Computed values

At the RPBE//r2SCAN+rVV10 level, the reaction H2O(g) → OH* + H* (dissociative adsorption) at neighbouring atoms of two dimers in one row (bare Si and bare Si) on clean Si(001)-2×1 (2.36 nm² cell) (remark: not checked against measurements) shows a pre-reaction adsorption energy, negative when bound of -0.45 eV.